formula & system & functional & remark & Fermi contact term for ⁶⁹Ga [MHz] & ⁶⁹Ga anisotropic hyperfine parameter b (A∥ = a + 2b) [MHz] \\
\hline
gallium(III) arsenide & vacancy on the Ga sublattice paired with a H interstitial (V_Ga–H_i), charge -1, spin 1/2, about Cs symmetry, nucleus: Ga with 4 As at 2.43 to 2.48 Å, 2.43 Å from the atom with the most spin, mean of 2 alike & PBEsol on HSE06 geometries & probably depends on the cell's size; rough, as it's sensitive to the k-mesh; the isotropic part lacks core polarization & -10.1 & 1.58 \\